DFT results

Formula; Symmetry; Case; Functional; Result
ordered Si2.5Ge1.5C; Cm; Sb-on-Si substitution (site 3 of 5), on 1 of 15 sublattice sites; GGA-PBE; "lattice constant a 6.269 Å; unit cell dimension b 3.619 Å; c lattice constant 15.32 Å; mean distance between the dopant and its 4 nearest neighbours 2.572 Å; ΔV_atom/V_atom 2.021 %"
Pd3Pt2NiSi2Ge; Pm; -; MACE-MPA-0 (machine-learned potential); enthalpy of formation -0.61 eV per atom